Calculated properties

According to hybrid DFT (HSE06), chalcopyrite zinc silicon arsenide has a bulk modulus calculated with the HSE06 hybrid functional of 76 GPa, a shear modulus calculated with the HSE06 hybrid functional of 47 GPa and a modulus of elasticity (HSE06) of 118 GPa.
According to hybrid DFT (HSE06), NaSrCu (Cmcm) has a bulk modulus calculated with the HSE06 hybrid functional of 15 GPa, a shear modulus calculated with the HSE06 hybrid functional of 9 GPa and a modulus of elasticity (HSE06) of 22 GPa.